Calculations on a C atom (in C3H7Cl2Si; bonded to 2 H, C and Si) of the adsorbed product of the step O-H* + Si(nPr)Cl3 → O-Si(nPr)Cl2* + HCl on a-SiO2 functionalized with OH at 4.1 groups/nm² (adsorbed at a surface density of 0.69 × 10¹⁴ per cm²) with PBEsol ΔSCF on r2SCAN+rVV10 geometries (remark: its lab check passed, but had no case like this; one small patch, and a learned potential made the glass; the surface is metastable, as it has a lower form; the product may have lower forms) yield a BE(C 1s) relative to E_vac of the surface prior to adsorption (single-line experimental calibration) of 290.13 eV.